compound, space group, case, method, remark, result
Cu6Zn, "R-3, #148", "(10-11)-oriented surface, 12.7-Å-thick slab", LDA, doubtful: it includes the strain energy of another functional's geometry, E_surf 2.06 J/m²
Ca2Ir2GaAl, "C2/c, #15", "Ru at the Ir position (Ru_Ir), 1 out of 8", PBEsol, -, electronic density of states near the Fermi level (within about 0.4 eV) 0.417 states/eV per atom
CoCr2Se4, C2/m, "(110) surface, 6.8 Å film", PBEsol, doubtful, magnetic moment 0.64 μ_B/atom
Ba2Pt6GaAs, "R-3m, #166", "(11-20)-oriented surface, 13.4-Å-thick slab", HSE06, -, computed band gap 0.00 eV
Nb5Mo, Cmmm, -, OFR2, -, electronic density of states near the Fermi level (within about 0.2 eV) 1.173 states/eV per atom
Ti4VGa3, "I4/mcm, #140", -, PBEsol, -, polycrystalline transverse sound velocity 3.385 km/s; Debye temperature from elastic constants 452.7 K
WMoS2Te2, "Pm, #6", "As at the Te position (As_Te) (site 2 of 4), 1 out of 8", r²SCAN+rVV10, -, unit cell dimension a 5.773 Å; b 3.331 Å; c-axis length 13.44 Å; average distance from the dopant site to its 3 nearest neighbors 2.548 Å; ΔV/V (per-atom volumes) -2.295 %
BaLaCo2O5, "P4/mmm, #123", -, HSE06, -, electronic density of states near the Fermi level (within about 0.4 eV) 0.056 states/eV per atom; spin polarisation in the vicinity of the Fermi level 7.88 %; maximum site-projected spin moment 2.841 Bohr magnetons
InPbClI2, -, two-dimensional (2D) nanosheet, HSE06, -, EA 3.12 eV
AgMnSe2, "P-3m1, #164", "(11-20)-oriented surface, 5.6-Å-thick slab", PBEsol, -, electronic density of states near the Fermi level (within about 0.2 eV) 0.477 states/eV per atom; spin polarisation in the vicinity of the Fermi level 85.35 %; maximum site-projected spin moment 3.829 Bohr magnetons
In3Se2S2, "C2/m, #12", -, PBEsol+D3(BJ), doubtful: it includes the strain energy of another functional's geometry, enthalpy of formation -0.57 eV/atom
B1 zirconium carbide, -, "Li at the Zr position (Li_Zr), 1 out of 16", HSE06, doubtful: it includes the strain energy of another functional's geometry, substitution energy E_sub 6.97 eV
ScCoBN, "P4/nmm, #129", "(1 0 0)-oriented surface, 9.9-Å-thick slab", HSE06, -, electronic density of states near the Fermi level (within about 0.2 eV) 0.157 states/eV per atom
Pb2SeTe, "Pmm2, #25", "neutral Se-site vacancy (V_Se), 32-site supercell, all Δμ = 0 relative to the elemental phases", PBEsol, -, defect formation energy 2.15 eV
NiAgAl2, "P4/mmm, #123", "Co at the Ni position (Co_Ni), 1 out of 8", OFR2, doubtful, electronic density of states near the Fermi level (within about 0.4 eV) 0.312 states/eV per atom
Pb3SSe2, "P21/m, #11", "(0 1 0)-oriented surface, 6.4-Å-thick slab", r2SCAN, -, ionisation energy 4.70 eV
Ti2TaCu6, "P6/mmm, #191", -, r2SCAN, -, unit cell dimension a 7.313 Å; c-axis length 2.558 Å
IrNiCuAl, -, "thin film exposing the (110) face, approximately 8 Å thick", optB86b-vdW, -, electronic density of states near the Fermi level (within about 0.2 eV) 0.693 states/eV per atom
MgRhSi2, "Cmcm, #63", -, r2SCAN, -, electronic density of states near the Fermi level (within about 0.2 eV) 0.273 states/eV per atom
Ba3In2P4, "C2/c, #15", -, rev-vdW-DF2, -, computed widest DOS gap near the Fermi level E_F 1.035 eV; computed energy gap between occupied and unoccupied states 1.035 eV
RbFeS2O8, "P-3, #147", "neutral O-site vacancy (V_O) (2-fold site), calculated in a cell of 36 atoms", PBEsol+U, not the ground state, total spin moment per cell 15 Bohr magnetons; maximum site-projected spin moment 4.279 Bohr magnetons
VSe5, "Cmcm, #63", "two-dimensional (2D) nanosheet, 1L", LDA, -, computed band gap 0.00 eV
Sb2Se2Te, "R3m, #160", "Ta at the Sb position (Ta_Sb) (next to 6 Se), 1 out of 14", MACE-MPA-0 (machine-learned potential), doubtful: it includes the strain energy of another functional's geometry, substitution energy E_sub -0.65 eV
BaPtIn5, "P4/mmm, #123", "neutral Pt-on-In antisite defect (Pt_In) (3-fold site), calculated in a cell of 28 atoms", r2SCAN, -, electronic density of states near the Fermi level (within about 0.4 eV) 0.391 states/eV per atom
Zr2NiZn3, P63/mmc, "(10-10) surface, 8.8 Å film", PBEsol, -, magnetic moment 0.17 μ_B/atom
RbPt2Se3, "R-3m, #166", "S at the Se position (S_Se), 1 out of 12", DSH, -, computed widest DOS gap near the Fermi level E_F 1.982 eV; computed energy gap between occupied and unoccupied states 1.982 eV
Hf4VN4, "I4/m, #87", -, HSE06, -, electronic density of states near the Fermi level (within about 0.2 eV) 0.258 states/eV per atom
Mg2YIn3, "C2/m, #12", "Zn at the In position (Zn_In) (next to 4 In, 4 Mg and 4 Y), 1 out of 18", r2SCAN, -, electronic density of states near the Fermi level (within about 0.4 eV) 0.377 states/eV per atom
MgV2O2F6, "C2, #5", "neutral O self-interstitial (O_i), calculated in a cell of 33 atoms", PBEsol, doubtful, computed widest DOS gap near the Fermi level E_F 1.262 eV
Ba2CuPoO6, "Fm-3m, #225", "P at the Po position (P_Po), 1 out of 4", BLYP, -, electronic density of states near the Fermi level (within about 0.4 eV) 0.492 states/eV per atom
Sr2GeTe4, "Ama2, #40", -, r2SCAN, -, unit cell dimension a 11.20 Å; b 11.39 Å; c-axis length 7.989 Å
platinum monoboride, -, "thin film exposing the (100) face, thickness of about 8 Å, with substitution of the outermost Pt by Co", r2SCAN, -, electronic density of states near the Fermi level (within about 0.2 eV) 0.402 states/eV per atom; spin polarisation in the vicinity of the Fermi level -26.69 %; maximum site-projected spin moment 1.536 Bohr magnetons